DFT results

tetragonal NbZr2LaO8 (I-4, no. 82) / TPSS / calculated largest gap near E_F 3.632 eV / calculated gap between the highest occupied and lowest unoccupied levels 3.632 eV
trigonal Sn2TeS6 (P-31m, no. 162), two-dimensional structure, 1 layer / HSE12s / calculated bandgap energy 1.7 eV
LaFe2PN (Cmcm) / SOGGA (remark: doubtful: it includes the strain energy of another functional's geometry) / E_form -1.0 eV per atom
tetragonal RuSc2Mg3 (P4/mmm, no. 123), Li on the Mg site (next to 12 Mg), 1 in 27 / SOGGA (remark: doubtful: it includes the strain energy of another functional's geometry) / ΔE_sub -0.1 eV
hexagonal Ru5Ta(10-10) slab (P-62m, no. 189), 8.2 Å film / MACE-MPA-0 (machine-learned potential) / surface energy γ 2.8 J m⁻²
tetragonal PdIr3La2Si4 (P-4m2, no. 115), neutral missing La atom, 30-atom cell / DFT (r2SCAN) / mean radial displacement of the defect's first coordination shell (positive outward) -0.037 Å / max. displacement of host atoms 0.105 Å
monoclinic In5ZnPd6 (C2/m, no. 12), Co on the Pd site (next to 7 In, 6 Pd and 1 Zn), 1 in 12 / hybrid DFT (HSE06) (remark: doubtful) / net μ_spin per cell 1.956 Bohr magnetons
rhombohedral ZnPtSrBa(11-20) slab (R3m, no. 160), 8.9 Å film / DFT (PBEsol) / surface energy γ 0.6 J m⁻²
tetragonal SrHI (P4/nmm, no. 129), two-dimensional structure, 1 layer / HSE06+D3 / ionisation energy 7.2 eV
tetragonal Al2AgTi (P4mm, no. 99) / r2SCAN+SOC / density of states within about 0.2 eV of the Fermi energy 0.502 states/eV per atom / mean magnitude of the group velocity on the Fermi surface 4.128 10⁵ m/s
rhombohedral Ga2S2Te (R-3m, no. 166), two-dimensional structure, 2 layers / r2SCAN+D4 / density of states within about 0.2 eV of the Fermi energy 0.218 states/eV per atom
tetragonal Bi3AuCa4 (P4/mmm, no. 123), Hg on the Au site, 1 in 4 / r2SCAN+SOC / density of states within about 0.4 eV of the Fermi energy 0.354 states/eV per atom